| crystal | system | theory | remark | E$_{seg}$ relative to a substitutional site in bulk Ru (negative if bound) [eV] |
|---|---|---|---|---|
| Mg at the (11-23)[1-100] symmetric tilt grain boundary in hcp Ru | substituting on the most open Ru site, one solute atom per 0.83 nm² | r2SCAN meta-GGA | this method missed its lab check | -1.29 |
| silicon at the coincidence interface joining Ru(0001) to a graphene bilayer | solute replacing Ru at its most compressed site, area per solute 0.82 nm², 13:16 surface unit-cell matching, misorientation 13.9°, graphene ε = -1% / -1% | r2SCAN+rVV10 | not checked against measurements; an idealized interface, with no sites tried inside the graphene | -0.55 |